When K2SeO4 (Pnma) is measured, the density is 3.07 g/cm³ (298 K). With r2SCAN meta-GGA, we obtain for K2SeO4 (space group Pnma) (remark: elastically unstable) a crystal density of 3.10 g/cm3.
Calculations on CuAmOTe (space group P4/nmm, #129) with HSE06 hybrid DFT yield a calculated energy gap of 0.29 eV.
Calculations on K2Tb2ZrS6 (space group C2/m, #12) with r2SCAN+rVV10 yield a formation energy from the elements of -2.09 eV/atom.
With r2SCAN+U shifted to the HSE06 gap, we obtain for SrMnSeO6 (space group P312, #149) a RI (long-wavelength limit) of 2.02, an optical permittivity ε_opt of 4.08, a refractive index at a wavelength of 589 nm of 2.09, an optical anisotropy Δn in the long-wavelength limit of 0.156, a double refraction for 589 nm light of 0.187 and an Abbe's number of 21.
Calculations on Y3Al5 (space group Cmcm) with r2SCAN meta-GGA yield an Y 4d partial density of states at the Fermi level per eV per Y atom of 0.81 and an Al 3p partial density of states at the Fermi level per eV per Al atom of 0.30.
Calculations on Mn6FeZnN2 (space group P4/mmm, #123) with r2SCAN meta-GGA yield a cell volume per atom of 12.2 Å³/atom.
Calculations on Li2Sr2PuN4 (space group C2/m) with r2SCAN meta-GGA yield a cell volume per atom of 13.3 Å³/atom.
In experiments on Rb2KRhF6 (Fm-3m), the density is 4.01 g/cm³ (elpasolite, powder). With r2SCAN meta-GGA, we obtain for Rb2KRhF6 (space group Fm-3m, #225) a convex hull distance ΔE_hull of 0.0 meV per atom, a cohesive energy of the solid of 3.94 eV/atom and a crystal density of 4.02 g/cm3.
With r2SCAN meta-GGA, we obtain for Ba3In3Ga8 (space group Immm, #71) a mean Bader basin volume V_Bader of Ba of 26.4 Å^3, a mean Bader basin volume V_Bader of In of 27.7 Å^3 and a mean Bader basin volume V_Bader of Ga of 23.1 Å^3.
Calculations on MnZr(BO3)2 (space group R-3) with r2SCAN+U yield an elastic constant C11 of 296 GPa, an elastic constant C12 of 111 GPa, an elastic constant C13 of 94.6 GPa, an elastic constant C33 of 175 GPa, an elastic constant C44 of 55.4 GPa and an elastic constant C14 of 20.1 GPa.
Calculations on C14H20ClIrN2S (space group P-1, #2) with r2SCAN+rVV10 yield a shortest N–H bond length of 1.04 Å, a shortest H–C bond length of 1.08 Å, a shortest N–C bond length of 1.33 Å, a shortest C–S bond length of 1.72 Å, a shortest H–Cl bond length of 2.00 Å and a shortest Ir–C bond length of 2.11 Å.
With r2SCAN+U, we obtain for TiNbO4 (space group I41md, #109) a formation energy from the elements of -3.11 eV/atom.
Calculations on FeCo3 (space group P4/nmm, #129) with r2SCAN meta-GGA yield a mean Bader basin volume V_Bader of Fe of 10.7 Å^3 and a mean Bader basin volume V_Bader of Co of 11.3 Å^3.
With r2SCAN meta-GGA, we obtain for Ca2TaPt3Si4 (space group P-4m2) a CIELAB lightness L* of 79, an a* (CIELAB colour) of -4, a b* (CIELAB color) of 5 and a C* value in CIELAB color space of 6.
With r2SCAN meta-GGA, we obtain for Sr3Pt4Al4 (space group Cmcm, #63) an imaginary part of the interband dielectric function at 0.5 eV of 92, an imaginary part of the interband dielectric function at 0.75 eV of 63, an imaginary part of the interband dielectric function at 1 eV of 36, an imaginary part of the interband dielectric function at 1.25 eV of 24, an imaginary part of the interband dielectric function at 1.5 eV of 20 and an imaginary part of the interband dielectric function at 2 eV of 16.
Calculations on C28H28Cu2I2N6S2 (space group P-1) with r2SCAN+rVV10 yield an EFG V_zz (Cu) of 4.60 ×10²¹ V/m², a quadrupole asymmetry parameter for copper of 0.87, a Cu quadrupolar coupling constant C_Q (absolute value) of 24.5 MHz, a position of the highest-frequency peak in the copper NQR spectrum of 13.7 MHz, an EFG V_zz (S) of -20.6 ×10²¹ V/m² and a quadrupole asymmetry parameter for sulfur of 0.90.